HSE06 gives a neutral tellurium-site vacancy (next to 3 In) in a sheet of InSbSeTe2 (periodic cell with 35 atoms) (remark: doubtful) an electron affinity of 4.33 eV.
LDA predicts that a zinc-for-copper substitution in tetragonal V3Cu2 in I4/mmm, #139 (1 out of 10) has a density of states within about 0.4 eV of the Fermi level of 0.785 states/eV per atom.
optPBE-vdW gives hexagonal Co12NiPd3 in P-6m2, #187 a magnetic moment of 1.30 μB per atom.
HSE06 gives a copper-for-nickel substitution in hexagonal ScNi2Al3 in P63/mmc, #194 (1 out of 16) a density of states within about 0.4 eV of the Fermi level of 0.305 states/eV per atom.
PBEsol predicts that hexagonal ScCo2 in P63/mmc, #194 has a magnetic moment of 0.31 μB per atom.
PBEsol+DMFT gives cubic Cr4CuTe8 in F-43m, #216 a largest lasting moment of a d shell in the paramagnet of 3.268 μB and a largest instantaneous moment of a d shell of 3.501 μB.
r2SCAN+D3(BJ)-ATM gives a sheet of RhTeBr in C2/m (1 layer) a formation energy of -0.57 eV per atom.
MVS gives orthorhombic HgS (mercury(II) sulfide) in Pmn21, #31 a median energy of the optical transitions of 5.167 eV.
PBEsol predicts that tetragonal FeCoPd2 in I4/mmm, #139 has a density of states within about 0.2 eV of the Fermi level of 0.739 states/eV per atom, a mean Fermi velocity of 3.397 10⁵ m/s, a spin polarisation near the Fermi level of -61.07 %, a shear modulus (Hill average) of 97.44 GPa, a Young's modulus (Hill average) of 252.4 GPa and an elastic constant C11 of 282.1 GPa.
r2SCAN+SOC gives the (101) surface of tetragonal La3W2N6 in I4/mmm, #139 (d_slab = 3.9 Å) a density of states within about 0.2 eV of the Fermi level of 0.360 states/eV per atom.
rev-vdW-DF2 gives rhombohedral HfZrTaSe6 in R3, #146 a volume of 23.7 Å³ per atom.
PBEsol predicts that monoclinic TaNbMoP3 in Cm, #8 has a volume of 15.0 Å³ per atom.
r2SCAN predicts that a selenium-for-antimony substitution (site 1 of 2) in monoclinic ordered In0.75Ga0.25Sb in C2, #5 (1 out of 12) (remark: doubtful: the cells may differ in a second way, such as a distortion that only some of them made, so their differences needn't come from the stated change) has a substitution energy of -0.69 eV.
PBEsol gives Se substituting for S (next to 2 Nb and 1 W) in a sheet of NbWS2Te2 (1 in 12) (remark: doubtful: the cells may differ in a second way, such as a distortion that only some of them made, so their differences needn't come from the stated change) a substitution energy of 0.51 eV.
HSE06 gives the (010) surface of Ir6Zn5Ge in Cmmm (6.4 Å film) a work function of 4.93 eV.
MACE-MPA-0+D3(BJ) (machine-learned potential) gives a neutral arsenic antisite on the antimony site in tetragonal In4PAs2Sb in P-42m, #111 (32 atoms per supercell, pure elements as reference) a formation energy of -0.42 eV.
PBEsol gives triclinic Mg3Cd4Se2Te5 in P1, #1 a calculated widest gap near the Fermi level of 1.151 eV and a calculated gap between filled and empty levels of 1.151 eV.
HSE06 predicts that the (001) surface of In2BiTe in Cmcm (9.2 Å film) has a density of states within about 0.2 eV of the Fermi level of 0.233 states/eV per atom.
LDA gives a bismuth-for-silicon substitution in wurtz-stannite Ag2CdSiS4 (1 out of 4) a net spin moment of the cell of 0.926 μB and a largest spin moment on one atom of 0.185 μB.
MACE-MPA-0 (machine-learned potential) gives orthorhombic Sc2NiAs in Amm2, #38 a volume of 17.8 Å³ per atom.
r2SCAN+rVV10 predicts that the (11-20) surface of Ca2Cu2AsSb in P-6m2 (4.3 Å film) has a surface energy of 1.07 J/m².
r2SCAN+D3(BJ) gives a neutral hafnium antisite on the zirconium site (site 2 of 2) in trigonal Hf3Zr2SSe9 in P3m1, #156 (45 atoms per supercell, pure elements as reference) a formation energy of 0.07 eV.
r2SCAN+rVV10 gives the (100) surface of tetragonal SrCo2N2 in I4/mcm, #140 (d_slab = 12.0 Å) a surface energy of 2.32 J/m².
LDA gives a neutral tellurium antisite on the titanium site in a sheet of TiGeTe4 (periodic cell with 36 atoms) (remark: doubtful) an electron affinity of 4.36 eV.